Calculated properties

We ran DFT (PBEsol) on hexagonal CoMn in #187 and found that its ρ is 9.350 g/cc, its average distance from each atom to its closest neighbor is 2.411 angstrom, its a-axis lattice constant is 2.444 angstrom, its c is 3.911 angstrom and its average distance d_avg from Mn to the 12 nearest atoms is 2.427 angstrom.
We ran r2SCAN meta-GGA on tetragonal MgGeAs₂ in #122 and found that its a-axis lattice constant is 5.957 angstrom, its c is 11.11 angstrom, its ρ is 4.158 g/cc, its average distance from each atom to its closest neighbor is 2.482 angstrom and its average distance d_avg from As to the 4 nearest atoms is 2.525 angstrom.
We ran DFT-LDA on an isolated sheet of CdInAlS₄ (bilayer, 0° twist, S atop S) (remark: doubtful) and found that its conduction band minimum below the vacuum level is 4.41 eV.
We ran SCAN on monoclinic Hf₂Zr₂CN₃ in #12 (SL with (m, n) = (2, 2)) and found that its calculated bandgap is 0.00 eV.
When rhombohedral LaLu₂AlO₆ in #146 is calculated with SevenNet-0 (machine-learned potential), the single-crystal elastic constant C44 is 59.50 GPa, the largest normal-mode wavenumber at the simulation cell's Brillouin-zone center is 626.9 cm-1, the Poisson's ratio (Voigt–Reuss–Hill average) is 0.325, the longitudinal sound velocity vl (polycrystalline) is 5.505 km/s, the transverse sound velocity vt of the polycrystalline aggregate is 2.806 km/s and the elastic-constant Debye temperature TD is 395.5 K.
When tetragonal TaNbS₂F₄ in #123 (SL with (m, n) = (2, 2)) is calculated with DFT (PBEsol), the formation energy per atom is -2.05 eV atom⁻¹.
We ran HSE06@PBE on a sheet of InGaS2 (two layers, turned 180°, S over a hollow) (remark: doubtful) and found that its conduction band minimum below the vacuum level is 3.96 eV.
When cubic SrTaO₃ is calculated with MACE-MPA-0 (machine-learned potential), the formation energy per atom is -3.02 eV atom⁻¹.
We ran DFT (PBE) on rhombohedral perovskite BiAlO₃ and found that its V/N is 11.4 Å^3/atom.
When tetragonal TiVO₄ in #113 (SL with (m, n) = (2, 2)) is calculated with DFT-LDA (remark: doubtful: it includes the strain energy of another functional's geometry), the formation energy per atom is -3.06 eV atom⁻¹.
When tetragonal Ba₂Sb in #139 is calculated with r2SCAN meta-GGA, the formation energy per atom is -1.09 eV atom⁻¹.
When trigonal InBPSb in #156 is calculated with PET-MAD-S 1.6 (machine-learned potential), the V/N is 21.7 Å^3/atom.
When rhombohedral CoNiSi₄ in #166 is calculated with DFT (PBE), the near-Fermi-level density of states (DOS, window half-width ≈ 0.4 eV) is 0.185 states/eV per atom.
We ran LDA (VWN) on monoclinic MoReS₂Se₂ in #8 and found that its calculated bandgap is 0.00 eV.
We ran MACE-MPA-0 (machine-learned potential) on AlInGa2Sb4 in P3m1 (1 + 1 superlattice) and found that its Voigt–Reuss–Hill shear modulus is 23.26 GPa, its isotropic Young's modulus in the Voigt–Reuss–Hill (VRH) scheme is 59.86 GPa, its single-crystal elastic constant C11 is 79.02 GPa, its single-crystal elastic constant C12 is 35.17 GPa, its single-crystal elastic constant C13 is 25.54 GPa and its single-crystal elastic constant C33 is 91.09 GPa.
We ran WC on tetragonal Fe₂Ni₂Co in #83 (SL with (m, n) = (1, 1)) and found that its total magnetic moment per atom is 1.58 μB per atom.
We ran DFT (PBE) on monoclinic SnGeSeS in #6 (SL with (m, n) = (1, 1)) and found that its ρ is 5.156 g/cc, its average distance from each atom to its closest neighbor is 2.677 angstrom, its a-axis lattice constant is 7.023 angstrom, its cell parameter along the b axis is 4.033 angstrom, its c is 7.258 angstrom and its cell angle beta (conventional cell) is 108.6 degrees.
When SbAlNAs in P3m1 is calculated with MACE-MPA-0 (machine-learned potential), the Voigt–Reuss–Hill shear modulus is 18.01 GPa, the isotropic Young's modulus in the Voigt–Reuss–Hill (VRH) scheme is 49.79 GPa, the single-crystal elastic constant C11 is 115.9 GPa, the single-crystal elastic constant C12 is 81.19 GPa, the single-crystal elastic constant C13 is 35.22 GPa and the single-crystal elastic constant C33 is 108.9 GPa.
We ran vdW-DF2 on trigonal Sb₂TaNbC₄ in #156 (SL with (m, n) = (2, 2)) (remark: doubtful: it includes the strain energy of another functional's geometry) and found that its formation energy per atom is 0.54 eV atom⁻¹.
We ran vdW-DF-cx on an isolated sheet of GaSe (double layer, interlayer rotation 180°, Se at the Ga top site) and found that its conduction band minimum below the vacuum level is 3.94 eV.
When tetragonal Fe₃Ni in #123 is calculated with rSCAN, the near-Fermi-level density of states (DOS, window half-width ≈ 0.4 eV) is 0.727 states/eV per atom, the spin polarization near the Fermi level is -62.82 % and the largest local magnetic moment (spin contribution) is 2.901 μ_B.
When orthorhombic Cs₂SnGeI₄Br₂ in #47 (SL with (m, n) = (2, 2)) is calculated with DFT (PBEsol), the ρ is 4.668 g/cc, the average distance from each atom to its closest neighbor is 3.141 angstrom, the a-axis lattice constant is 5.612 angstrom, the cell parameter along the b axis is 8.062 angstrom, the c is 17.68 angstrom and the average distance d_avg from Ge to the 6 nearest atoms is 2.935 angstrom.
We ran SCAN on trigonal YAl₂SiGe in #156 (SL with (m, n) = (1, 1)) and found that its near-Fermi-level density of states (DOS, window half-width ≈ 0.4 eV) is 0.280 states/eV per atom.
When ScTlS2 in R-3m is calculated with DFT (PBE), the V/N is 23.6 Å^3/atom.
We ran DFT (PBEsol) on wurtzite GaAs in P63mc and found that its bulk elastic modulus is 71 GPa. As measured, GaAs (zincblende, F-43m) has a bulk modulus of 75.4 GPa.
We ran rev-vdW-DF2 on Sn2SeS in P21/c (2 + 2 superlattice) and found that its calculated bandgap is 0.75 eV.
When trigonal Ni₂Cu₂AlIn in #156 (SL with (m, n) = (2, 2)) is calculated with DFT (PBEsol), the ρ is 7.971 g/cc, the average distance from each atom to its closest neighbor is 2.493 angstrom, the a-axis lattice constant is 2.778 angstrom, the c is 24.07 angstrom, the average distance d_avg from Al to the 12 nearest atoms is 2.643 angstrom and the average distance d_avg from In to the 12 nearest atoms is 2.748 angstrom.
We ran DFT-LDA on rhombohedral Y₂ScInN₄ in #166 (SL with (m, n) = (2, 2)) and found that its ρ is 6.417 g/cc, its average distance from each atom to its closest neighbor is 2.320 angstrom, its a-axis lattice constant is 3.327 angstrom, its c is 63.75 angstrom, its average distance d_avg from Sc to the 6 nearest atoms is 2.291 angstrom and its average distance d_avg from In to the 6 nearest atoms is 2.328 angstrom.
When cubic AlSbO₃ in #221 is calculated with r2SCAN meta-GGA, the V/N is 10.3 Å^3/atom.
When Pt2NiPdGe4 in P21 (2 + 2 superlattice) is calculated with DFT-LDA, the V/N is 15.2 Å^3/atom.
We ran PBE+D3(BJ) on an isolated sheet of MoS₂ (bilayer, 180° twist, S on top of S) and found that its ionization energy is 5.69 eV.
When hexagonal Co₃N is calculated with SCAN, the total magnetic moment per atom is 0.89 μB per atom.